Computed values

Within PBE, ilmenite-type magnesium metatitanate is found to have a direction-averaged optical dielectric constant of 4.715, a n_avg (long-wavelength limit, mean over directions) of 2.171 and a birefringence (n_e − n_o) of -0.294. When it is measured, the refractive index is 2.19 (geikielite (hexagonal), mean index).
Ga2AlPAs2 in P3m1 (+1.5% biaxial strain in the (11-20) plane, other dimensions held) was studied in r2SCAN (remark: doubtful), where its direction-averaged optical dielectric constant equals 10.01 and its n_avg (long-wavelength limit, mean over directions) equals 3.163.
InGaS2 in P-3m1 (-0.75% biaxial strain in the (0001) plane) was studied in PBE+D3(BJ) (remark: doubtful), where its direction-averaged optical dielectric constant equals 6.796 and its n_avg (long-wavelength limit, mean over directions) equals 2.607.
elemental selenium in P3121, No. 152 (under biaxial strain of +2% in the (0001) plane, other dimensions fixed) was studied in PBE+D3(BJ) (remark: doubtful), where its direction-averaged optical dielectric constant equals 18.22. When unstrained Se (P3121) is measured, the electronic permittivity is 10.6 (along c, crystalline, infrared).
zinc-blende aluminium phosphide ((001) in-plane biaxial strain of +1%) was studied in PBE+D3, where its direction-averaged optical dielectric constant equals 8.132, its n_avg (long-wavelength limit, mean over directions) equals 2.852 and its birefringence (n_e − n_o) equals -0.019. When unstrained AlP (F-43m) is measured, the electronic permittivity is 7.5 (300 K). When unstrained AlP (zincblende, F-43m) is measured, the refractive index is 3 (298 K).
Within PBEsol, zinc(II) selenide ((001) in-plane biaxial strain of +1.2%) (remark: doubtful) is found to have a direction-averaged optical dielectric constant of 7.521 and a n_avg (long-wavelength limit, mean over directions) of 2.742. In experiments on unstrained ZnSe (F-43m), the electronic permittivity is 5.7 and the refractive index is 2.41 (infrared).
Within PBEsol, rutile-type calcium dibromide in P42/mnm, No. 136 (uniaxial [110] strain of +1%) is found to have a direction-averaged optical dielectric constant of 3.234 and a n_avg (long-wavelength limit, mean over directions) of 1.798.
Within PBE, GaAl2PAs2 in P3m1, No. 156 ((0001) in-plane biaxial strain of +0.75%) (remark: doubtful) is found to have a direction-averaged optical dielectric constant of 10.34.